Calculated properties

ruthenium aluminide (RuAl) (Pm-3m), interstitial argon (Ar_i) diffusion, at the highest-energy saddle point for 3D diffusion, Ar coordinated by 2 Al and 4 Ru; r2SCAN; vibrational quantum of Ar for the lower of two modes orthogonal to the reaction coordinate (rigid host) 36 meV; higher Ar vibrational frequency ħω normal to the jump path in a rigid host lattice 39 meV
titanium nitride (TiN) (Fm-3m), interstitial argon (Ar_i) diffusion, highest transition state on the 3D diffusion pathway, Ar neighbors N ×4 and Ti ×4, host N moved off-lattice, with Ar dislodging one N and taking its place in the equilibrium geometry; r2SCAN; vibrational quantum of Ar for the lower of two modes orthogonal to the reaction coordinate (rigid host) 55 meV; higher Ar vibrational frequency ħω normal to the jump path in a rigid host lattice 55 meV